r²SCAN+rVV10 predicts that LaScO<sub>3</sub> with the perovskite structure ((111) film, +2% epitaxial strain, P21/c structure) (remark: not checked against measurements) has a mean lanthanum–ligand distance of 2.528 Å, a shortest La–X bond (X = any bonded atom) of 2.389 Å, an effective coordination number of La of 6.6, a largest lanthanum shift from the ideal position of 0.27 Å, a mean scandium–ligand distance of 2.115 Å and a shortest Sc–X bond (X = any bonded atom) of 2.095 Å.